A neutral Mo monovacancy in monoclinic ordered W0.5Mo0.5S1.5Se0.5 (Cm) (cell size N_atoms = 36) was studied in PBE+D3(BJ), where its total spin magnetic moment of the cell equals 0.005 μ_B and its maximum atom-resolved spin moment equals 0.001 μ_B.
Within HSE03, As substituting for Te in wurtzite magnesium telluride (P63mc) (on 1 of 18 sublattice sites) (remark: doubtful) is found to have a total spin magnetic moment of the cell of 1 μ_B.
A neutral N interstitial in monoclinic Ge2 N4 Si1 (Cc) (cell size N_atoms = 28) was studied in DFT (LDA), where its total spin magnetic moment of the cell equals 0.992 μ_B and its maximum atom-resolved spin moment equals 0.170 μ_B.
Within DFT-PBE, a neutral Mg vacancy in MgO (Fm-3m) (32-atom cell) is found to have a total spin magnetic moment of the cell of 1.932 μ_B and a maximum atom-resolved spin moment of 0.150 μ_B.
Within AM05, Sn substituting for Al (site 2 of 3) in akdalaite (HAl5O8) (on 1 of 10 sublattice sites) (remark: doubtful) is found to have a total spin magnetic moment of the cell of 0.125 μ_B and a maximum atom-resolved spin moment of 0.047 μ_B.
Within DFT-PBEsol, a neutral As-on-Fe antisite in rhombohedral Al1 As2 Fe1 O6 (R3m) (cell size N_atoms = 40) is found to have a total spin magnetic moment of the cell of 15 μ_B and a maximum atom-resolved spin moment of 3.957 μ_B.
Within DFT (LDA), a neutral Te monovacancy in trigonal ordered MoSSe0.5Te0.5 (P3m1) (cell size N_atoms = 24) is found to have a total spin magnetic moment of the cell of 0.000 μ_B and a maximum atom-resolved spin moment of 0.000 μ_B.
P substituting for O (next to 2 Cd and 4 Mg) in Mg2CdO3 (C2/m) (5.56% P) was studied in vdW-DF, where its total spin magnetic moment of the cell equals 1 μ_B and its maximum atom-resolved spin moment equals 0.453 μ_B.